Computed values

Task: estimate the r2SCAN+rVV10 result for the reaction MoCl5 → MoCl4* + Cl* at a full inhibitor layer of acetylacetone (enol) (bound by Hacac → C5H7O2* + ½ H2; 2.7 per nm²) on bare tungsten(110) (A = 1.48 nm² per cell) (remark: an unconfirmed saddle; other bonds change too; the inhibitors move aside, over an unknown barrier).
Answer: d(Mo–Cl) of the reacting pair at the TS 3.31 angstrom, d(Mo–W) of the reacting pair at the TS 2.91 angstrom and d(Cl–W) of the reacting pair at the TS 2.63 angstrom

Q: What does LAK on r2SCAN geometries give for a Zn atom (bonded to 4 O; to 5 O without the defect; 2.79 Å from the defect) at an O vacancy (charge 0; the missing O was bonded to 1 In, 1 Ga and 1 Zn; nearest metals In at 1.7 Å, Zn at 2.0 Å, Ga at 2.1 Å, Zn at 2.8 Å and Ga at 3.1 Å) in amorphous InGaZnO₄ quenched at 3 K/ps (remark: such values missed their lab check; a learned potential made the glass; it may ionize in a larger cell)?
A: The nuclear quadrupole coupling constant C_Q of ⁶⁷Zn is 20.5 MHz.

Task: estimate the r2SCAN+rVV10//rev-vdW-DF2 result for the overall reaction Ta(CH₃O)₅(g) + 3 Al(CH₃)₃(g) = Al₃Ta(s) + 5 CO(g) + 3 H₂(g) + 9 CH₄(g) (remark: this method missed its lab check, putting depositions too far uphill).
Answer: electronic energy of reaction 4.94 eV, reaction Gibbs energy at 200 °C with all gaseous species at partial pressures of 1 bar -3.24 eV, reaction Gibbs energy at 300 °C with all gaseous species at partial pressures of 1 bar -4.72 eV and reaction Gibbs energy at 400 °C with all gaseous species at partial pressures of 1 bar -6.17 eV

Q: What does rev-vdW-DF2 give for CH₃C(C)CCH* dissociation into CH₃CC* and CHC* on Ru(0001) (remark: not checked against measurements)?
A: The ΔEr (each adsorbed species calculated separately) is 0.06 eV.

Q: What does DD-RSH-CAM give for C on O's site in WO3 [P21/c] (on the 4e site with 2 W neighbours at a mean 1.97 Å) (remark: this charge state isn't settled)?
A: The closest carbon–oxygen distance, charge state +6 is 1.26 angstrom, the off-center displacement of C (charge state +6) is 2.40 angstrom, the closest carbon–oxygen distance, charge state +5 is 1.26 angstrom and the off-center displacement of C (charge state +5) is 2.39 angstrom.

Q: What does PBE0-D3(BJ)/SMD//B3LYP-D4 give for the aqueous oxidation of the Si-Si bond of Si(AsH2)(SiH3)(OH)-SiH3 (a cluster model of silicon with arsenic) by H2O2 (3 extra explicit H2O, [etchant] = 1 M, multistep oxidation pathway) (remark: this method missed its lab check)?
A: The Gibbs free energy of activation ΔG‡ at 25 °C for the greatest climb from the reactants or any previously reached minimum is 96.6 kJ mol⁻¹ and the base-10 logarithm of the per-bond Eyring rate in s⁻¹ at 25 °C and an etchant concentration of 1 mol L⁻¹ is -4.1.

Q: What does PBEsol give for polar orthorhombic (Pca21) ZrO₂ with La on 6.25% of the cation sites and compensating vacancies on 1.56% of the O sites ((001) thin film under +1% biaxial strain, one quasirandom Zr₃₀La₂O₆₃ supercell) (remark: not checked against measurements)?
A: The one third of the trace of the static dielectric tensor at fixed strain is 28.7, the out-of-plane static dielectric constant at fixed strain is 30.5, the average high-frequency dielectric constant ε∞ is 5.46, the clamped static relative permittivity along a (long axis) is 24.3, the εb at fixed strain (static) is 31.2 and the static dielectric constant along the polar c axis at fixed strain is 30.5.

Task: estimate the harmonic transition-state theory on rev-vdW-DF2 result for MoONCl₃* decomposition to MoONCl₂* + Cl* over Mo/N-terminated β-Mo₂N(001) (remark: this method missed its lab check on barriers).
Answer: log10 k_fwd (s⁻¹) at 200 °C 9.9, log10 k_fwd (s⁻¹) at 300 °C 10.4, log10 k_fwd (s⁻¹) at 400 °C 10.7 and lg(k_rev/s⁻¹) at 300 °C, site-normalised, unit coverages -2.1

Task: estimate the HSE06 ΔSCF on r2SCAN+rVV10 geometries result for a surface Ga atom (bonded to 3 As, and to Cl of the adsorbate; 0.3 Å below the adsorbate-free surface's top heavy atom) beside reacted HCl (split into Cl (on Ga) and H (on As)) on bare, unpassivated (110) GaAs (θ = 0.74 nm⁻²) (remark: its lab check passed, but had no case like this; its calibration, in a metal, may not carry over; other products may be lower).
Answer: gallium 2p3/2 ionisation energy referred to the adsorbate-free surface's vacuum level after calibration against a single measured line 1121.57 eV

Task: estimate the RPBE result for a pseudomorphic Co overlayer on Mo(110) (remark: the same calculation in r2SCAN+rVV10 missed its lab check on wetting; a layer relaxed to another structure in this method).
Answer: energy per atom for the first ML to go subsurface, under the outermost substrate layer 0.52 eV

Task: estimate the HSE06 result for germanium incorporated on the zirconium sublattice adjacent to an oxygen vacancy in baddeleyite (zirconium(IV) oxide) (lowest-energy structure taken separately for each charge) (remark: the supercell may bias an open shell's anisotropy; not checked against measurements).
Answer: Fermi level above EV at which the stable charge state changes between 0 and -1, for a hydrostatic volume change of -1.5% 4.202 eV, Fermi level above EV at which the stable charge state changes between 0 and -1, for a hydrostatic volume change of +1.5% 4.184 eV, (0/-1) charge transition level above the VBM at -2% biaxial strain in the (001) plane 4.347 eV, (0/-1) charge transition level above the VBM at +2% biaxial strain in the (001) plane 4.145 eV, (0/-1) charge transition level above the VBM at -1% strain under uniaxial stress along [100] 4.259 eV and (0/-1) charge transition level above the VBM at +1% strain under uniaxial stress along [100] 4.106 eV

Q: What does HSE06-D3(BJ)//r2SCAN+rVV10 give for tetrakis(dimethylamido)hafnium adsorbed on a full inhibitor layer of trichloro(propyl)silane (bound by Si(nPr)Cl3 + H* → SiC3H7Cl2* + HCl; 2.6 per nm²) on a-Si₃N₄ with 4.3 NH₂/nm² and 4.3 NH/nm² (A = 1.16 nm² per cell) (remark: not checked against measurements; one patch of a glass that a learned potential made; the slab has a lower form)?
A: The molecular ΔE_ads (negative for binding) is -0.83 eV.

Q: What does r2SCAN+rVV10 give for polar orthorhombic (Pca21) Hf0.5Zr0.5O2 with Al on 12.5% of the cation sites and compensating vacancies on 3.12% of the O sites (stress-free, one quasi-random Hf14Zr14Al4O62 cell, single domain, axis 1 the long one and 3 along the polarization as counted from fluorite) (remark: not checked against measurements; the polar phase is strongly distorted; a more distorted form of the stress-free polar phase is lower; linear only in small strains)?
A: The elastic stiffness C44 is 74 GPa, the elastic stiffness C55 is 38 GPa and the elastic stiffness C66 is 73 GPa.

Q: What does transition-state theory on r2SCAN+rVV10 give for the reaction RuO4 → RuO3* + O* at a full inhibitor layer of trimethoxy(propyl)silane (bound by Si(nPr)(OMe)3 → SiC5H13O2* + CH3O*; 1.7 per nm²), less one molecule per cell, on pristine (100) surface of TiN (lateral cell area 1.78 nm², under 10 Pa of gas) (remark: not checked against measurements; from a constrained structure, not a true saddle; other bonds change too; with estimated vibrations)?
A: The log10 kr (reverse reaction, kr in s⁻¹) at 250 °C is 5.7.

Task: estimate the PBEsol result for the band of the Hf-O stretch of OH bonded to Hf (mixed with the motion of the slab's own bonds; the highest in wavenumber of 3 such; one mode per cell) at the reacting site before the step Hf-O-H* + ZrCl4 → Hf-O-ZrCl3* + HCl (earlier: HfCl4 binds at O-H and loses Cl as HCl, then H2O replaces the grafted group's Cl with OH, releasing HCl (three times)) on hydroxylated (101) face of α-cristobalite SiO₂ with 4.9 OH nm⁻² present as single silanols (in-plane cell area of 1.6 nm²) (remark: not checked against measurements; less sure, as it couples to atoms that were held; rough, from few k-points).
Answer: integrated IR absorption intensity per cell, summed over both in-plane polarisations 32 km/mol

Q: What does r2SCAN+rVV10 give for a 3-atom Ni cluster on the bare MgO(100) surface (without surface reaction) (remark: this method missed its lab check)?
A: The energy of the heaped or upright form less the flat-lying form is -0.26 eV.

Q: What does r2SCAN give for germanium incorporated on the gallium sublattice adjacent to hydrogen at an interstitial site in GaN (gallium mononitride) (total spin moment of 1 μB in the +1 charge state and 0 μB in the 0 charge state, with a metastable structure in the +1 charge state) (remark: one charge is never the lowest (negative U); the pair isn't bound at some charges; such barriers missed their lab check, and real ones can be far lower)?
A: The electron capture barrier Eb (classical, CCD, initial charge state q = +1) is 0.06 eV, the nonradiative electron capture barrier in the Marcus approximation, charge state +1 before capture is 0.09 eV, the classical barrier to hole trapping by the defect in charge state 0, from configuration-coordinate curves is 0.00 eV and the Eb (Marcus), hole capture, q = 0 is 0.01 eV.

Task: estimate the harmonic transition-state theory on RPBE//rev-vdW-DF2 result for the loss of one N atom from adsorbed HCN to the Ni/Si-terminated NiSi(111) surface, leaving CH* and N*.
Answer: log10 k_fwd (s⁻¹) at 200 °C -1.4, log10 k_fwd (s⁻¹) at 300 °C 1.2, log10 k_fwd (s⁻¹) at 400 °C 3.0, lg(k_rev/s⁻¹) at 300 °C, site-normalised, unit coverages 0.2 and log10 of the reactive uptake coefficient per gas-surface collision at T = 300 °C -5.1

Q: What does r2SCAN give for tantalum incorporated on the hafnium sublattice in polar orthorhombic hafnium(IV) oxide [No. 29] (overall spin moment 1 μB when the defect charge is -4, 0 μB when it is -5) (remark: an unsure charge correction; such values missed their lab check)?
A: The Franck–Condon relaxation energy in charge state -4 after a vertical transition from charge state -5 is 0.71 eV, the Huang–Rhys factor S for relaxation in charge state -4 from the geometry of charge state -5 is 22, the ħΩ (charge -4, -4/-5 configuration coordinate) is 23 meV, the Franck–Condon relaxation energy in charge state -5 after a vertical transition from charge state -4 is 0.66 eV, the Huang–Rhys factor S for relaxation in charge state -5 from the geometry of charge state -4 is 19 and the ħΩ (charge -5, -4/-5 configuration coordinate) is 24 meV.

Q: What does LDA give for GaN (wurtzite), Ca content 16.7% and Zr content 16.7% of cation sites (zero stress, one Ga₃₂Ca₈Zr₈N₄₈ special quasirandom structure (SQS)) (remark: not checked against measurements)?
A: The longitudinal acoustic velocity along c (open circuit) is 6.56 km s⁻¹.

Q: What does CCSD(T)//ωB97X-D3(BJ) give for gaseous NbI (name: niobium monoiodide) (remark: not checked against measurements; a ground state's spin is unsure)?
A: The EA (adiabatic) is 1.30 eV.

Task: estimate the harmonic transition-state theory on RPBE//rev-vdW-DF2 result for the reaction Ru(tmm)(CO)* → Ru(CO)* + tmm* on Al-terminated RuAl(100) (tmm: trimethylenemethane) (remark: DFT didn't follow the whole path; an earlier saddle may be higher).
Answer: log10 k_fwd (s⁻¹) at 200 °C 1.4, log10 k_fwd (s⁻¹) at 300 °C 3.2, log10 k_fwd (s⁻¹) at 400 °C 4.5 and lg(k_rev/s⁻¹) at 300 °C, site-normalised, unit coverages 1.4

Q: What does r2SCAN molecular dynamics give for a recoiling Si atom in Si [Fd-3m] (bonded to 4 Si, 144-atom cell at 0 K, kicked about 3° off [110], 37° from pointing at a bonded neighbour, on a line that passes 0.2 Å from the Si atom 3.8 Å ahead, one trajectory after a recoil of 14.3 eV)?
A: The potential energy increase ΔU with respect to the ideal lattice after 38.33 fs is 8.23 eV, the potential energy increase ΔU with respect to the ideal lattice after 57.59 fs is 10.81 eV and the potential energy increase ΔU with respect to the ideal lattice after 85.37 fs is 12.55 eV.

Task: estimate the HSE06 ΔSCF on r2SCAN geometries result for an In atom (with a share of the trapped electrons; neighbours O at 2.10, 2.14, 2.39 and 2.49 Å; nearest metal Ga at 2.75 Å; 1.9 Å from the defect) at an O vacancy (charge 0; the missing O was bonded to 2 In and 1 Ga; nearest metals Ga at 1.6 Å, In at 1.9 Å, In at 2.4 Å, Ga at 3.0 Å and Ga at 3.4 Å) in non-crystalline In-Ga oxide of metal composition In:Ga = 1:2 (remark: not checked against measurements; a learned potential made the glass).
Answer: ΔEB(In 3d) with respect to the pristine-film In average -0.36 eV